First-principles data

With r²SCAN, we obtain for a vacancy–Al defect pair (V_{N}–Al_{Si}) in sinoite (Si2N2O) (C1-symmetric defect with net charge 0) a bond length Al-O (at the defect) of 1.676 Å and a net spin moment of 0 μB.